Simulation summary

Q: What does PET-MAD-S 1.6 (machine-learned potential) give for monoclinic In$_4$SSe$_5$ in #12?
A: The volume per atom is 25.5 Å³/atom.

Q: What does DFT (r2SCAN) give for tetragonal MnPtCu$_2$ in #139 (+3% axial strain in the [110] direction)?
A: The lowest optical-branch frequency at the BZ center (negative for an imaginary mode) is 145.6 cm^-1.

Task: estimate the WC result for cubic MgGaBi in #216 (remark: without LO-TO splitting).
Answer: highest Γ-point phonon frequency 224 cm^-1

Q: What does HSE12 give for tetragonal Pb$_4$CGe$_3$ in #115?
A: The theoretical E$_g$ is 0.00 eV.

Task: estimate the hybrid DFT (HSE06) result for hexagonal CuZn$_2$Ga in #194.
Answer: volume per atom 15.1 Å³/atom

Q: What does DFT (r2SCAN) give for rhombohedral Au$_2$SnGeBr$_6$ in #148 (remark: doubtful: the cell's symmetry or starting geometry may have kept it from a lower structure)?
A: The enthalpy of formation is -0.47 eV atom⁻¹.

Q: What does TASK give for TaNbCo2Si2 in P-4m2?
A: The electron effective mass is 0.25 m0.

Q: What does SG4 give for In2Ga2P3Bi in R3m?
A: The near-Fermi-level density of states (DOS, window half-width ≈ 0.2 eV) is 0.092 states/eV per atom.